* InSiO3 (space group P-31m), (11-20) surface, 4.8 Å film: DFT-HSE06 electron affinity 4.17 eV
* InBi (space group P-6m2), Ge substituting for In, 1 in 18: DFT-PBEsol (remark: doubtful: the cells may differ in a second way, such as a distortion that only some of them made, so their differences needn't come from the stated change) density of states within about 0.4 eV of the Fermi energy 0.508 states/eV per atom
* GaB2P3 (space group Cm), neutral B vacancy (site 4 of 4), 24-atom cell, from the pure elements: DFT-r2SCAN (remark: doubtful: the cell, or its vacuum, may be too small for this result) defect formation enthalpy ΔHf 2.36 eV
* Ba2Au6ZnGa (space group R-3m): DFT-HSE06 computed band gap 0.00 eV
* trigonal tantalum tungsten molybdenum phosphide (Ta₂W₂Mo₃P₇) (space group P3m1), point defect Hf_{W} (site 1 of 2), 1 in 8: optB88-vdW density of states within about 0.4 eV of the Fermi energy 0.348 states/eV per atom
* Au8Zn2Sn (space group C2/m), (100) surface, 14.1 Å film: vdW-DF-cx electron work function 4.97 eV
* triclinic TeBr₄ (space group P1̄): rVV10 computed largest Eg near the Fermi energy 1.963 eV, computed energy gap between occupied and unoccupied states 1.963 eV
* tetragonal intermetallic PtPd₂Al (space group I4/mcm), (101) facet, 11.1 Å film: mBEEF density of states within about 0.2 eV of the Fermi energy 0.577 states/eV per atom
* tetragonal intermetallic Sr₂MgZnBi₄ (space group I4̄m2), (100) facet, 4.5 Å film: HISS (remark: doubtful: it includes the strain energy of another functional's geometry) surface formation energy 0.42 J m-2
* Ra2TeF2 (space group I4/mmm), Sb substituting for Te, 1 in 5: BEEF-vdW (remark: doubtful: the cell's symmetry or starting geometry may have kept it from a lower structure) computed energy gap between occupied and unoccupied states 0.000 eV
* monoclinic barium ruthenium oxide (Ba₂Ru₃O₁₀) (space group C2/m): GAM computed band gap 0.00 eV
* monoclinic scandium indium gallium nitride (ScInGa₂N₄) (space group C2/m), point defect Si_{Ga}, 1 in 8: DFT-HSE06 (remark: doubtful: it includes the strain energy of another functional's geometry) substitution energy 0.89 eV